Relaxed structures from a DFT study of these cases:
- a Ga dangling bond (backed by three N) with added NH2 near the interface of SiO2 on the polar faces of Al0.25Ga0.75N
- a Ga dangling bond (backed by three N) near the interface of SiO2 on the polar faces of Al0.25Ga0.75N

They can include metastable forms and reference structures, such as a clean host or a free molecule. Learned potentials proposed many of the starting structures, and made any amorphous part.

A periodic cell (Al20Ga59H7N76O73Si33, charge +1, net moment 1 μB), relaxed in r2SCAN:
268
Lattice="11.4786 0 0 -0.4415 11.4701 0 0.8757 -0.6175 24.9292" pbc="T T T"
N 8.485 7.172 0.492
N 2.289 8.833 0.452
N 4.617 11.053 0.585
N 9.394 4.151 0.685
N 6.232 4.889 0.749
N 3.286 5.712 0.722
N 0.151 6.441 0.706
N 5.413 7.927 0.685
N 10.744 9.557 0.847
N 7.777 10.318 0.841
N 1.868 0.408 0.875
N 10.366 1.127 0.932
N 7.214 1.898 0.868
N 1.024 3.389 0.852
N 4.122 2.693 0.958
Ga 8.021 5.402 1.249
Ga 10.282 7.707 1.23
Ga 4.086 9.293 1.214
Ga 6.784 0.077 1.345
Ga 3.737 0.841 1.3
Ga 11.144 4.695 1.336
Ga 1.911 7.027 1.265
Ga 7.21 8.51 1.303
Al 1.041 10.06 1.282
Ga 9.003 2.386 1.399
Ga 2.776 3.971 1.427
Al 5.01 6.17 1.374
Al 9.476 10.849 1.434
Al 0.584 1.652 1.46
Ga 5.901 3.165 1.498
N 8.024 5.45 3.241
N 10.265 7.721 3.213
N 4.097 9.224 3.225
N 1.092 9.98 3.203
N 6.766 0.084 3.301
N 3.719 0.851 3.283
N 0.617 1.642 3.326
N 8.963 2.402 3.347
N 11.16 4.689 3.287
N 4.996 6.218 3.278
N 1.964 7.012 3.258
N 7.149 8.482 3.256
N 9.435 10.792 3.31
N 5.9 3.204 3.415
N 2.798 3.996 3.366
Ga 1.943 0.324 3.868
Ga 10.312 1.121 3.92
Ga 4.113 2.649 3.938
Ga 1.02 3.435 3.942
Ga 9.378 4.209 3.911
Al 6.309 4.976 3.914
Al 3.252 5.749 3.903
Ga 0.155 6.484 3.865
Ga 8.505 7.222 3.886
Al 5.415 7.987 3.861
Al 2.373 8.759 3.88
Ga 10.774 9.501 3.859
Ga 7.652 10.27 3.909
Ga 4.565 11.018 3.911
Ga 7.2 1.869 3.959
N 1.933 0.337 5.821
N 6.313 4.977 5.815
N 3.221 5.759 5.814
N 0.176 6.458 5.847
N 8.514 7.249 5.847
N 5.405 8.025 5.78
N 2.393 8.739 5.817
N 10.769 9.516 5.815
N 10.305 1.11 5.861
N 7.181 1.837 5.901
N 4.106 2.647 5.887
N 0.982 3.444 5.883
N 9.423 4.215 5.863
N 7.614 10.307 5.874
N 4.591 11.006 5.888
Ga 0.605 1.611 6.446
Ga 8.969 2.399 6.44
Ga 2.774 3.959 6.439
Al 11.161 4.706 6.427
Al 1.915 6.984 6.417
Al 4.132 9.253 6.444
Ga 9.42 10.778 6.438
Al 6.76 0.085 6.476
Ga 3.692 0.837 6.471
Ga 5.892 3.189 6.473
Ga 8.067 5.468 6.505
Ga 5 6.247 6.494
Ga 10.293 7.748 6.45
Ga 7.166 8.507 6.491
Ga 1.049 10.034 6.456
N 11.147 4.686 8.31
N 1.919 6.959 8.334
N 6.761 0.104 8.381
N 3.667 0.883 8.441
N 0.635 1.561 8.402
N 8.966 2.386 8.37
N 5.864 3.231 8.436
N 2.799 3.915 8.388
N 10.266 7.782 8.407
N 4.169 9.225 8.366
N 1.062 10.101 8.438
N 9.433 10.768 8.386
N 8.02 5.452 8.466
N 5.043 6.243 8.509
N 7.122 8.482 8.466
Ga 10.312 1.108 8.936
Al 4.121 2.673 8.912
Ga 0.984 3.392 8.949
Ga 0.099 6.469 8.925
Ga 2.373 8.762 8.917
Ga 7.196 1.908 9.014
Ga 9.392 4.169 9.001
Ga 3.26 5.683 9.015
Ga 7.657 10.278 9.006
Ga 4.564 11.031 9.005
Al 1.948 0.378 9.061
Al 6.313 4.953 9.129
Ga 8.505 7.245 9.097
Al 5.412 8.004 9.147
Ga 10.771 9.543 9.073
N 9.987 1.061 10.829
N 4.102 2.721 10.765
N 0.921 3.337 10.85
N 9.396 4.114 10.922
N 0.131 6.495 10.858
N 2.355 8.678 10.858
N 7.691 10.266 10.933
N 2.049 0.396 11.027
N 7.207 1.914 10.975
N 8.528 7.252 11.046
N 4.561 10.99 11.005
N 6.313 4.942 11.105
N 3.183 5.699 11.072
N 10.835 9.586 11.086
Al 1.852 6.951 11.187
N 5.325 8.061 11.151
Ga 6.809 0.095 11.523
Ga 3.874 0.97 11.453
Ga 2.718 3.87 11.484
Ga 11.161 4.684 11.464
Al 8.92 2.428 11.596
Ga 5.816 3.108 11.594
Ga 1.182 10.053 11.58
Ga 9.433 10.786 11.597
Ga 8.159 5.433 11.671
Ga 10.321 7.745 11.738
Ga 7.197 8.527 11.689
Al 3.938 9.32 11.665
Ga 4.98 6.215 11.817
Al 1.047 1.748 11.898
O 11.458 0.824 12.918
N 2.148 2.841 13.034
O 5.088 2.055 13.072
O 2.671 9.737 13.113
O 11.461 5.031 13.235
O 6.889 -0.095 13.301
O 9.208 2.152 13.285
H 10.539 7.833 13.253
O 8.778 5.264 13.364
O 7.472 8.881 13.468
H 1.481 3.419 13.555
O 4.989 5.989 13.639
H 2.826 2.513 13.713
O 9.007 11.017 13.774
Si 10.188 1.063 13.926
Si 7.431 10.37 14.063
Si 10.161 5.214 14.182
O 3.345 7.72 14.632
Si 5.301 2.313 14.681
Si 3.014 9.294 14.693
O 6.471 3.45 14.775
O 4.358 10.133 14.918
Si 4.173 6.362 14.982
O 3.829 2.769 15.222
O 10.239 3.978 15.219
O 3.004 5.239 15.243
O 10.198 6.526 15.168
O 10.752 1.446 15.387
O 5.693 1.056 15.596
O 6.884 10.439 15.591
O 1.242 3.226 15.747
O 1.895 9.54 15.828
Si 2.765 3.784 15.916
O 7.844 5.596 15.886
Si 5.359 10.943 15.894
Si 11.137 2.923 16.011
Si 7.204 4.094 16.082
O 5.075 6.568 16.348
Si 9.042 6.672 16.281
O 8.712 8.267 16.488
O 8.207 3.004 16.731
O 10.955 9.693 16.666
O 5.999 4.283 17.156
Si 0.995 9.412 17.19
Si 9.505 9.403 17.354
O 4.842 10.605 17.373
O 3.067 3.828 17.463
O 10.681 2.986 17.567
O 8.629 10.748 17.621
Si 5.651 5.775 17.686
O 9.552 6.192 17.742
O 1.094 7.953 17.934
Si 9.122 2.95 18.081
O 1.479 10.558 18.252
O 6.996 6.299 18.472
Si 3.197 4.657 18.827
O 4.473 5.659 18.778
Si 5.375 -0.42 18.931
O 8.912 1.584 18.889
Si 8.502 5.791 18.917
O 9.892 8.909 18.851
Si 8.49 0.035 18.962
O 8.654 4.175 19.045
O 1.887 5.582 18.998
O 6.914 -0.05 19.143
O 4.508 0.939 19.148
Si 1.412 7.098 19.304
Si 1.702 -0.343 19.775
O 4.466 9.766 19.818
O 3.418 3.473 19.884
O 2.104 1.213 19.964
O 2.629 7.857 20.039
Si 3.589 1.883 20.118
Si 9.972 9.841 20.19
O 11.201 10.882 20.168
O 8.95 6.499 20.289
O 11.611 6.894 20.293
O 8.664 10.769 20.268
Si 3.287 9.15 20.75
O 2.162 10.312 20.839
Si 10.22 7.13 21.077
O 10.078 8.725 21.332
O 4.32 1.893 21.55
O 5.8 -0.252 22.079
O 3.654 8.695 22.271
Si 5.25 1.15 22.616
O 10.12 6.458 22.579
O 6.16 8.628 23.149
O 5.349 4.18 23.232
O 1.565 7.303 23.232
O 11.482 4.266 23.284
O 2.751 4.693 23.342
O 6.444 1.929 23.394
O 10.195 1.908 23.382
O 8.779 4.1 23.38
O 7.401 6.248 23.396
O 1.553 0.879 23.499
O 4.677 6.604 23.537
Ga 6.02 10.363 23.518
O 8.204 -0.566 23.566
O 8.74 8.325 23.564
Si 2.694 8.38 23.561
O 10.341 10.346 23.619
Ga 7.018 3.715 23.729
Ga 1.189 5.566 23.677
Si 8.958 6.739 23.679
O 1.976 9.853 23.689
O 4.14 0.615 23.754
Si 10.207 3.454 23.794
Si 4.201 5.069 23.845
Si 6.149 7.229 23.833
Ga 11.284 0.59 23.877
Si 2.71 -0.066 24.042
Si 8.866 9.853 23.996
H 8.049 1.253 24.771
H 1.93 2.759 24.755
H 11.567 9.036 24.755
H 5.095 2.125 24.874

A periodic cell (Al20Ga59H7N76O73Si33, charge +1, net moment 1 μB), relaxed in r2SCAN:
268
Lattice="11.4786 0 0 -0.4415 11.4701 0 0.8757 -0.6175 24.9292" pbc="T T T"
N 2.299 8.836 0.445
N 8.492 7.179 0.488
N 4.628 11.059 0.579
N 9.402 4.156 0.677
N 6.243 4.895 0.742
N 3.301 5.715 0.712
N 0.161 6.443 0.699
N 5.422 7.934 0.676
N 1.037 3.391 0.845
N 10.751 9.558 0.843
N 7.784 10.327 0.836
N 1.878 0.409 0.875
N 10.376 1.13 0.925
N 7.224 1.902 0.862
N 4.135 2.693 0.947
Ga 8.033 5.408 1.249
Ga 10.291 7.708 1.227
Ga 4.096 9.298 1.213
Ga 6.793 0.082 1.348
Ga 3.749 0.842 1.299
Ga 11.156 4.696 1.329
Ga 1.923 7.028 1.259
Ga 7.219 8.518 1.302
Al 1.049 10.058 1.279
Ga 9.014 2.389 1.396
Ga 2.79 3.972 1.42
Al 5.023 6.177 1.372
Al 9.485 10.852 1.43
Al 0.594 1.654 1.456
Ga 5.913 3.17 1.496
N 8.036 5.448 3.239
N 1.982 7.007 3.247
N 10.277 7.718 3.209
N 4.116 9.221 3.221
N 1.108 9.973 3.197
N 6.782 0.083 3.3
N 3.739 0.848 3.276
N 0.633 1.64 3.32
N 8.975 2.401 3.341
N 11.173 4.687 3.278
N 5.015 6.217 3.275
N 7.165 8.483 3.254
N 9.449 10.79 3.304
N 5.916 3.203 3.41
N 2.818 3.992 3.355
Ga 1.963 0.32 3.857
Ga 10.326 1.119 3.915
Ga 4.13 2.644 3.939
Ga 1.039 3.435 3.932
Ga 9.392 4.206 3.907
Al 6.323 4.972 3.921
Al 3.272 5.744 3.899
Ga 0.172 6.481 3.857
Ga 8.517 7.22 3.887
Al 5.434 7.984 3.867
Al 2.392 8.752 3.875
Ga 10.787 9.498 3.854
Ga 7.668 10.269 3.914
Ga 4.583 11.015 3.917
Ga 7.213 1.867 3.963
N 1.961 0.327 5.801
N 6.328 4.964 5.825
N 3.248 5.748 5.805
N 0.197 6.452 5.833
N 8.526 7.242 5.847
N 5.433 8.015 5.788
N 2.422 8.723 5.807
N 10.784 9.511 5.807
N 10.323 1.109 5.85
N 7.196 1.827 5.905
N 4.128 2.635 5.884
N 1.006 3.446 5.865
N 9.437 4.211 5.856
N 7.637 10.302 5.877
N 4.616 10.997 5.891
Ga 0.634 1.608 6.421
Ga 8.985 2.394 6.44
Ga 2.8 3.951 6.437
Al 11.179 4.7 6.414
Al 1.941 6.968 6.412
Ga 10.31 7.736 6.436
Ga 1.075 10.021 6.431
Ga 9.442 10.78 6.446
Al 6.782 0.075 6.493
Ga 3.713 0.826 6.477
Ga 5.908 3.174 6.493
Ga 8.083 5.46 6.512
Ga 5.017 6.239 6.51
Ga 7.189 8.508 6.509
Al 4.158 9.244 6.45
N 0.684 1.561 8.348
N 11.158 4.681 8.291
N 1.948 6.926 8.325
N 6.794 0.086 8.402
N 3.694 0.859 8.446
N 8.981 2.383 8.362
N 2.834 3.898 8.379
N 10.28 7.762 8.386
N 4.206 9.211 8.368
N 1.097 10.074 8.394
N 9.468 10.78 8.391
N 5.881 3.207 8.459
N 8.034 5.444 8.475
N 5.063 6.23 8.527
N 7.156 8.492 8.492
Ga 10.362 1.135 8.943
Al 4.133 2.65 8.938
Ga 1.013 3.386 8.927
Ga 0.126 6.456 8.91
Ga 2.404 8.735 8.898
Al 1.958 0.351 9.034
Ga 7.228 1.887 9.045
Ga 9.413 4.158 9.007
Ga 10.812 9.52 9.028
Ga 4.594 11.014 9.031
Al 6.326 4.933 9.146
Ga 3.282 5.645 9.053
Ga 8.528 7.237 9.107
Ga 7.708 10.289 9.06
Al 5.444 7.993 9.171
N 10.394 1.23 10.824
N 4.096 2.679 10.796
N 0.915 3.347 10.808
N 0.144 6.497 10.842
N 2.4 8.626 10.821
N 9.412 4.093 10.932
N 1.991 0.344 10.985
N 7.276 1.888 11.001
N 10.882 9.542 11.001
N 7.818 10.324 11.007
N 4.579 10.976 11.037
N 6.319 4.909 11.114
N 3.184 5.618 11.126
N 8.541 7.248 11.061
Al 1.881 6.909 11.185
N 5.376 8.053 11.166
Ga 3.799 0.92 11.43
Ga 11.182 4.684 11.44
Ga 9.646 10.923 11.493
Ga 6.844 0.093 11.608
Al 9.048 2.337 11.584
Ga 5.838 3.058 11.61
Ga 2.647 3.727 11.553
Al 3.958 9.283 11.648
Ga 1.207 9.996 11.566
Al 0.651 1.562 11.723
Ga 8.149 5.407 11.67
Ga 10.342 7.755 11.703
Ga 4.988 6.189 11.838
Ga 7.254 8.564 11.758
O 11.298 0.284 12.98
N 1.844 2.57 12.998
O 5.133 2.042 13.08
O 2.568 9.656 13.065
O 11.448 5.058 13.214
H 10.536 7.88 13.229
O 9.306 1.946 13.265
O 6.893 -0.122 13.378
O 8.762 5.237 13.361
H 1.258 3.229 13.518
O 7.44 8.886 13.545
H 2.413 2.137 13.721
O 5.029 6.037 13.665
Si 10.167 0.842 14.075
Si 10.156 5.21 14.169
Si 7.343 10.338 14.257
O 8.843 10.993 14.449
Si 5.277 2.379 14.672
O 3.548 7.887 14.686
Si 2.928 9.368 14.674
O 6.455 3.509 14.759
O 4.04 10.501 14.86
Si 4.239 6.451 15.01
O 3.792 2.896 15.108
O 10.183 6.529 15.144
O 10.215 3.963 15.187
O 10.941 1.47 15.349
O 3.01 5.389 15.259
O 5.669 1.175 15.671
O 1.242 3.387 15.738
O 6.548 10.298 15.679
O 1.786 9.469 15.797
Si 2.776 3.903 15.871
O 7.836 5.603 15.878
Si 5.133 11.047 15.915
Si 11.17 2.956 15.982
Si 7.197 4.104 16.076
Si 9.024 6.68 16.261
O 5.123 6.587 16.392
O 8.662 8.267 16.44
O 8.207 3.003 16.692
O 10.897 9.701 16.655
O 6.018 4.282 17.18
Si 0.928 9.411 17.181
Si 9.439 9.413 17.305
O 3.125 3.871 17.417
O 4.552 10.675 17.367
O 10.681 2.982 17.533
O 8.561 10.756 17.549
Si 5.665 5.769 17.72
O 9.551 6.216 17.723
O 1.038 7.967 17.946
Si 9.122 2.941 18.04
O 1.419 10.568 18.232
O 7.009 6.295 18.5
O 8.873 1.576 18.843
Si 3.185 4.669 18.804
O 4.483 5.647 18.812
O 9.797 8.909 18.81
Si 5.27 -0.381 18.907
Si 8.415 0.036 18.884
Si 8.521 5.784 18.904
O 6.831 -0.051 18.998
O 8.674 4.168 19.01
O 1.872 5.596 18.951
O 4.465 0.998 19.189
Si 1.398 7.104 19.293
Si 1.623 -0.354 19.76
O 4.41 9.821 19.838
O 3.321 3.482 19.875
O 2.041 1.195 19.987
O 2.637 7.843 20.016
Si 3.507 1.903 20.141
Si 9.881 9.843 20.143
O 11.111 10.887 20.125
O 8.561 10.761 20.204
O 8.972 6.464 20.289
O 11.618 6.915 20.311
Si 3.236 9.156 20.738
O 2.061 10.268 20.822
Si 10.214 7.142 21.072
O 10.014 8.736 21.295
O 4.236 1.913 21.582
O 5.831 -0.204 22.06
O 3.634 8.72 22.259
Si 5.218 1.173 22.602
O 10.13 6.486 22.584
O 6.145 8.645 23.141
O 5.365 4.203 23.211
O 1.571 7.302 23.227
O 11.489 4.27 23.273
O 2.761 4.694 23.338
O 10.202 1.911 23.378
O 6.412 1.964 23.372
O 8.791 4.106 23.365
O 7.406 6.257 23.39
O 1.564 0.885 23.5
O 4.683 6.613 23.525
Ga 6.019 10.382 23.512
O 8.205 -0.553 23.557
O 8.725 8.338 23.564
Si 2.692 8.385 23.558
O 10.342 10.351 23.609
O 4.153 0.582 23.748
Ga 7.033 3.751 23.725
Ga 1.196 5.567 23.67
Si 8.962 6.754 23.679
O 1.96 9.851 23.696
Si 10.216 3.458 23.787
Si 4.208 5.079 23.84
Si 6.154 7.244 23.826
Ga 11.293 0.592 23.871
Si 2.71 -0.072 24.046
Si 8.867 9.865 23.992
H 1.942 2.76 24.749
H 8.067 1.253 24.766
H 11.575 9.036 24.751
H 5.113 2.124 24.864

A periodic cell (Al20Ga59H7N76O73Si33, charge +1, net moment 1 μB), relaxed in r2SCAN:
268
Lattice="11.4786 0 0 -0.4415 11.4701 0 0.8757 -0.6175 24.9292" pbc="T T T"
N 2.263 8.828 0.43
N 8.457 7.171 0.492
N 4.581 11.041 0.57
N 9.361 4.147 0.663
N 6.207 4.886 0.728
N 3.26 5.705 0.695
N 0.121 6.436 0.672
N 5.388 7.915 0.662
N 7.18 1.89 0.848
N 0.991 3.382 0.827
N 10.711 9.546 0.827
N 7.738 10.304 0.821
N 1.832 0.398 0.851
N 10.331 1.123 0.914
N 4.086 2.683 0.937
Ga 7.995 5.397 1.242
Ga 1.879 7.017 1.241
Ga 10.254 7.697 1.216
Ga 4.054 9.277 1.2
Ga 6.752 0.069 1.329
Ga 3.698 0.831 1.287
Ga 11.113 4.689 1.311
Ga 7.175 8.501 1.297
Al 1.006 10.049 1.263
Al 0.55 1.645 1.44
Ga 8.968 2.381 1.381
Ga 2.74 3.965 1.406
Al 4.98 6.163 1.36
Al 9.44 10.84 1.408
Ga 5.866 3.158 1.476
N 7.982 5.433 3.225
N 1.924 6.993 3.232
N 10.224 7.702 3.195
N 7.103 8.467 3.243
N 4.055 9.204 3.201
N 1.05 9.963 3.182
N 6.719 0.072 3.277
N 3.674 0.837 3.262
N 0.576 1.631 3.304
N 8.918 2.392 3.325
N 2.757 3.983 3.339
N 11.119 4.676 3.26
N 4.955 6.203 3.26
N 9.388 10.777 3.284
N 5.857 3.192 3.39
Ga 1.897 0.308 3.85
Ga 10.726 9.485 3.833
Ga 10.266 1.109 3.892
Ga 7.154 1.855 3.94
Ga 4.069 2.637 3.919
Ga 0.98 3.424 3.922
Ga 9.34 4.195 3.896
Al 6.265 4.961 3.903
Al 3.211 5.731 3.89
Ga 0.116 6.465 3.85
Ga 8.461 7.206 3.869
Al 5.368 7.969 3.855
Al 2.331 8.738 3.86
Ga 7.602 10.257 3.89
Ga 4.519 10.999 3.891
N 1.872 0.312 5.798
N 10.245 1.094 5.827
N 9.379 4.199 5.844
N 6.261 4.959 5.801
N 3.174 5.731 5.797
N 0.131 6.432 5.829
N 8.455 7.224 5.822
N 5.345 8.002 5.774
N 2.344 8.708 5.793
N 10.702 9.49 5.783
N 7.545 10.287 5.848
N 7.126 1.814 5.878
N 4.055 2.63 5.861
N 0.937 3.43 5.856
N 4.53 10.98 5.856
Ga 3.64 0.817 6.44
Ga 0.543 1.603 6.416
Ga 8.912 2.385 6.42
Ga 2.727 3.936 6.44
Al 11.118 4.681 6.424
Al 1.872 6.953 6.409
Ga 10.236 7.714 6.418
Al 4.074 9.236 6.445
Ga 0.99 9.994 6.413
Ga 9.351 10.763 6.399
Al 6.686 0.064 6.462
Ga 5.84 3.169 6.461
Ga 8.016 5.443 6.492
Ga 4.942 6.222 6.501
Ga 7.107 8.484 6.473
N 8.905 2.372 8.342
N 11.109 4.649 8.311
N 1.876 6.913 8.323
N 9.333 10.748 8.335
N 6.659 0.08 8.363
N 3.595 0.86 8.386
N 0.556 1.554 8.355
N 5.818 3.208 8.411
N 2.753 3.88 8.388
N 7.971 5.419 8.448
N 10.196 7.727 8.364
N 7.057 8.449 8.443
N 4.1 9.213 8.37
N 0.98 10.034 8.381
N 4.98 6.21 8.516
Al 1.868 0.334 8.936
Ga 10.221 1.075 8.92
Al 4.082 2.63 8.915
Ga 0.056 6.442 8.918
Ga 2.312 8.711 8.911
Ga 7.142 1.875 8.996
Ga 0.954 3.362 8.969
Ga 9.348 4.146 9.003
Ga 10.657 9.501 8.983
Ga 7.557 10.261 8.976
Al 6.265 4.924 9.13
Ga 3.202 5.633 9.067
Ga 8.441 7.21 9.082
Al 5.345 7.982 9.147
Ga 4.455 11.033 9.061
N 4.114 2.663 10.739
N 1.823 0.32 10.829
N 10.189 1.084 10.825
N 11.55 6.467 10.835
N 7.213 1.869 10.932
N 0.902 3.267 10.915
N 9.379 4.076 10.93
N 2.261 8.641 10.873
N 7.565 10.271 10.895
N 8.458 7.219 11.027
N 10.653 9.532 10.974
N 6.296 4.923 11.099
N 3.111 5.613 11.146
N 5.263 8.044 11.123
N 4.377 11.033 11.061
Al 1.784 6.895 11.273
Ga 0.985 10.005 11.284
Al 0.443 1.483 11.44
Ga 6.648 0.111 11.532
Ga 11.148 4.654 11.492
Ga 9.305 10.81 11.501
Ga 3.538 0.999 11.57
Al 8.946 2.334 11.552
Ga 5.817 3.072 11.57
Ga 2.683 3.688 11.566
Ga 8.129 5.4 11.704
Ga 10.238 7.716 11.712
Ga 7.125 8.515 11.669
Al 3.868 9.296 11.714
Ga 4.934 6.188 11.822
N 2.701 2.215 12.936
O 11.664 0.94 13.082
O 9.281 2.135 13.247
O 5.437 2.222 13.166
O 11.549 5.144 13.208
H 10.509 7.863 13.212
O 2.935 9.446 13.232
O 6.911 -0.134 13.282
H 1.84 1.946 13.414
O 8.889 5.32 13.365
O 7.542 8.882 13.417
O 5.073 6.136 13.644
H 3.371 2.38 13.679
O 9.075 11.035 13.686
Si 10.289 1.082 13.927
Si 7.51 10.371 14.021
Si 10.279 5.269 14.2
Si 5.561 2.423 14.758
Si 3.197 9.296 14.841
O 6.674 3.591 14.925
Si 4.357 6.351 15.077
O 3.638 7.785 15.121
O 4.38 10.353 15.077
O 10.406 4.011 15.204
O 3.144 5.242 15.193
O 10.315 6.568 15.202
O 4.051 2.811 15.272
O 10.754 1.462 15.431
O 1.403 3.158 15.648
O 7.014 10.439 15.56
O 5.986 1.163 15.666
O 1.938 9.564 15.836
Si 2.897 3.789 15.869
Si 5.54 11.043 15.949
Si 11.29 2.92 15.978
O 8.049 5.583 16.03
Si 7.431 4.082 16.255
O 5.34 6.347 16.393
Si 9.207 6.702 16.369
O 8.81 8.281 16.556
O 11.002 9.762 16.734
O 8.461 2.97 16.805
Si 1.059 9.454 17.2
O 3.137 3.904 17.431
O 6.287 4.177 17.409
Si 9.563 9.437 17.428
O 5.153 10.691 17.466
O 10.929 3.017 17.566
O 8.638 10.745 17.727
Si 5.856 5.686 17.806
O 9.752 6.261 17.83
O 1.139 8.002 17.968
Si 9.394 2.946 18.14
O 1.57 10.592 18.259
O 7.179 6.275 18.589
Si 3.297 4.702 18.808
O 4.616 5.649 18.831
O 9.965 8.928 18.919
Si 5.542 -0.326 19.012
O 9.198 1.589 18.974
O 2.014 5.656 18.998
Si 8.705 5.795 18.986
Si 8.615 0.091 19.079
O 8.927 4.185 19.092
O 4.585 0.981 19.166
O 7.04 0.149 19.34
Si 1.517 7.156 19.322
Si 1.786 -0.299 19.767
O 2.147 1.269 19.922
O 3.48 3.509 19.862
O 4.61 9.838 19.871
O 2.738 7.947 20.023
Si 3.63 1.925 20.094
O 11.302 10.897 20.2
Si 10.079 9.852 20.254
O 9.108 6.497 20.375
O 11.758 6.913 20.365
O 8.771 10.778 20.372
Si 3.391 9.227 20.757
O 2.286 10.407 20.841
Si 10.369 7.149 21.148
O 10.23 8.741 21.397
O 4.301 1.917 21.559
O 5.826 -0.219 22.088
O 3.687 8.753 22.297
Si 5.216 1.164 22.615
O 10.219 6.484 22.661
O 6.167 8.619 23.128
O 5.34 4.171 23.208
O 1.592 7.285 23.185
O 8.779 4.111 23.341
O 11.492 4.219 23.27
O 2.736 4.683 23.316
O 10.148 1.896 23.369
O 6.407 1.956 23.391
O 7.412 6.24 23.381
O 1.523 0.878 23.479
O 4.685 6.584 23.497
O 8.728 8.322 23.529
Si 2.683 8.388 23.541
Ga 5.989 10.344 23.531
O 8.169 -0.568 23.558
Ga 1.167 5.559 23.644
O 10.308 10.348 23.62
O 4.112 0.586 23.729
Ga 7.023 3.76 23.716
Si 8.971 6.743 23.678
O 1.924 9.842 23.666
Si 10.192 3.444 23.773
Si 4.182 5.063 23.823
Si 6.15 7.218 23.811
Ga 11.254 0.591 23.861
Si 2.671 -0.079 24.019
Si 8.834 9.847 23.979
H 1.894 2.752 24.731
H 11.535 9.023 24.735
H 8.024 1.244 24.751
H 5.057 2.121 24.855
